Simulation summary

We ran vdW-DF on RuCo4Ni (Amm2) (remark: doubtful: it includes the strain energy of another functional's geometry) and found that its formation energy is 0.1 eV per atom.
When Fe₂Co₇Pt₃ (Cm) (-3% biaxial strain parallel to (001), zero out-of-plane strain) is calculated with r²SCAN, the magnetic moment is 1.6 μB per atom.
When GaAlAs₂ (C2/m) is calculated with B3LYP, the calculated smallest direct gap is 1.619 eV.
We ran GLLB-SC on rhombohedral Ba₂BiTaO₆ (remark: doubtful: the cell's symmetry or starting geometry may have kept it from a lower structure) and found that its electron effective mass is 0.60 electron masses.